Simulation summary

At the r²SCAN level, Sn at the (221)[11̄0] Σ9 STGB of bcc Mo (1.12 solute atoms per nm²) (remark: this method missed its lab check) shows a segregation energy from its most stable site in bulk Mo (negative if bound) (most stable site) of -1.15 eV.